SiH2(NHtBu)2 adsorbed on amorphous SiO2 with 4.1 OH per nm², associative (non-dissociative) adsorption at 0.69 nm⁻² | r²SCAN+rVV10 (remark: one small patch, and a learned potential made the glass; the surface is metastable, as it has a lower form) | d_min(H···N) for O-H···N hydrogen bonds donated by the surface: 1.78 angstrom | largest Δd(C-N) on adsorption: 0.025 angstrom | largest Δd(Si-N) on adsorption: 0.019 angstrom
SiMe3(OH) adsorbed on Si(100)-(2×1), with one OH and one H on each dimer, and every OH on the same side of the row, coverage 0.85 per nm², intact | r²SCAN+rVV10 | O-H(surf)···O hydrogen bond length (shortest, H···O): 1.69 angstrom | largest Δd(O-H) on adsorption: 0.018 angstrom | largest Δd(Si-O) on adsorption: 0.013 angstrom
HfCp(NMe2)3 adsorbed on β-Si3N4(0001) with 6.0 OH and 6.0 NH per nm², associative (non-dissociative) adsorption at 0.67 nm⁻² | r²SCAN+rVV10 (remark: the surface is metastable, as it has a lower form; at best metastable, as a reacted form is lower in r2SCAN+rVV10) | d_min(H···N) for O-H···N hydrogen bonds donated by the surface: 1.64 angstrom | largest Δd(Hf-N) on adsorption: 0.087 angstrom | largest Δd(Hf-C) on adsorption: -0.086 angstrom | largest Δd(C-N) on adsorption: 0.021 angstrom